Simulation summary

formula	space group	method	ΔEf [eV/atom]
Ca7Si2Bi2	R-3m	r2SCAN	-0.76